Calculated properties

Compound, Space group, System, Method, Result, measured
AlAs4BIn2, "Amm2, orthorhombic", (001) plane strained biaxially by +1.5%, N12, calculated E_g 0.00 eV, -
BN, F-43m, +2.25% shear strain between [110] and [001], PET-OMat-S+D3(BJ) (machine-learned potential), direction-averaged lattice contribution to the thermal conductivity at 300 K 786.6 W/m·K; orientation-averaged phonon thermal conductivity at 300 K for isotopically pure material 1625 W/m·K, "unstrained BN (cubic, F-43m): thermal conductivity = 760 W/(m K) (300 K)"